compound	space group	system	theory	remark	substitution energy [eV]
ScInO3	R32	Ge replacing In, 1 out of 8	DFT-PBE	-	1.6
α-Si3N4	P31c	S replacing N (site 4 of 4), 1 out of 16	DFT-PBE	doubtful	4.8